Computed values

Q: What does PBEsol give for YScTa2Ga4As4 (C222) (-1% uniaxial strain along [100])?
A: The N(E) within ~0.4 eV of EF is 0.426 states/eV per atom, the E(ε) − E(0) is 1.207 meV/atom and the applied uniaxial stress (σ > 0 for tension) is -2.269 GPa.